Calculated properties

Q: What does optB88-vdW give for W2Mo in #139?
A: The average DOS within approximately ±0.2 eV of the Fermi level is 0.537 states/eV per atom.

Task: estimate the DFT-PBE result for a (100) slab of Hg2ZnTe3 in #44 (film 9.1 angstroms in thickness).
Answer: surface energy per unit area 0.13 J m⁻²

Q: What does DFT-PBEsol give for a (10-10) slab of β-Nb2N in #162 (film 4.6 angstroms in thickness)?
A: The mean distance to the closest neighbouring atom is 2.046 Å, the film thickness measured between the outermost atomic centers is 2.919 Å and the minimum distance between any two atoms is 2.009 Å.

Task: estimate the SevenNet-l3i5 (machine-learned potential) result for TiNiSi4 in #166 (remark: without LO-TO splitting).
Answer: highest-frequency Γ mode without LO–TO splitting 422 cm⁻¹

Task: estimate the r2SCAN+SOC result for ZrWC2 in P-6m2 (remark: doubtful: it includes the strain energy of another functional's geometry).
Answer: ΔH_f -0.47 eV atom⁻¹

Task: estimate the r2SCAN+rVV10 result for Cl substituting for Se (next to 3 Sc) in ScGe2SbSe5 in P3m1 (20% Cl).
Answer: a 3.717 Å, cell length c 19.41 Å and average distance from the impurity site to the 3 nearest atoms 2.643 Å

Task: estimate the GFN1-xTB (tight binding) result for a 2D form of ZrSeS.
Answer: harmonic mean of the directional hole effective masses 0.459 m0

Task: estimate the DFT-PBEsol result for ThIr2 in Fd-3m.
Answer: average DOS within approximately ±0.4 eV of the Fermi level 0.829 states/eV per atom

Task: estimate the DFT-PBE result for IrO2 in #136.
Answer: average DOS within approximately ±0.4 eV of the Fermi level 0.495 states/eV per atom

Task: estimate the DFT (LDA) result for a (11-20) slab of ZrTiN2 in #166 (film 6.2 angstroms in thickness).
Answer: work function φ 2.91 eV

Task: estimate the DFT (LDA) result for ferroelectric LiNbO3 in #161.
Answer: calculated minimum direct band gap 3.516 eV
When LiNbO3 (R3c) is measured, the smallest direct gap is 3.8 eV (single crystal, optical absorption).

Q: What does DFT (LDA) give for the (110) surface of TiWSi4 in F222 (8.0 Å film)?
A: The mean distance to the closest neighbouring atom is 2.464 Å, the film thickness measured between the outermost atomic centers is 7.264 Å and the minimum distance between any two atoms is 2.422 Å.

Q: What does HSE06@PBE give for a (001) slab of rock salt MgO (film 12.8 angstroms in thickness)?
A: The E_vac − E_VBM is 6.53 eV.
Experiment gives MgO (Fm-3m) an ionisation energy of 6.7 eV (MIES).

Q: What does DFT-PBEsol give for the Si_Al defect in Bi2FeAlO6 in #146 (1 of 4 replaced)?
A: The substitution energy is 0.59 eV.

Task: estimate the DFT-r2SCAN result for the Va_Mg^0 defect in InGaMgO4 in #160 (28-atom supercell, referenced to the pure elements).
Answer: formation energy E_f 9.65 eV

Q: What does DFT-PBE give for a (100) slab of HfTiSi2 in #31 (film 7.4 angstroms in thickness) (remark: doubtful: it includes the strain energy of another functional's geometry)?
A: The surface energy per unit area is 1.90 J m⁻².

Task: estimate the PBE+D3(BJ) result for a neutral N vacancy (site 2 of 8) in SiGe5N8 in Pm (28-atom cell, from the pure elements) (remark: doubtful: it includes the strain energy of another functional's geometry).
Answer: formation energy E_f 2.53 eV

Task: estimate the DFT-r2SCAN result for La4Se3S in #221.
Answer: average DOS within approximately ±0.4 eV of the Fermi level 0.584 states/eV per atom

Task: estimate the rev-vdW-DF2 result for a sheet of Ti2CTe2 in I4/mmm (1 layer).
Answer: average DOS within approximately ±0.2 eV of the Fermi level 0.875 states/eV per atom

Task: estimate the DFT-r2SCAN result for the Br_S defect (site 3 of 4) in InGa3S4 in #156 (1 of 16 replaced).
Answer: net magnetic moment of the simulation cell (spin only) 0.998 Bohr magnetons and highest spin magnetic moment among all atomic sites 0.067 Bohr magnetons

Task: estimate the PBE0@PBE result for a (110) slab of B3 AlAs (film 8.1 angstroms in thickness).
Answer: calculated electronic band gap 2.45 eV
Experimentally, bulk AlAs (cubic, F-43m) has a band gap of 2.16 eV (indirect).

Q: What does DFT-PBE give for SnGe in #44?
A: The ΔH_f is 0.06 eV atom⁻¹.

Task: estimate the DFT-PBE result for Sn substituting for Al in GaAlAs2 in Pmn21 (1 in 8).
Answer: substitution energy 1.60 eV

Q: What does DFT-PBEsol give for Ga3BNP3 in Amm2?
A: The B_0 is 116 GPa.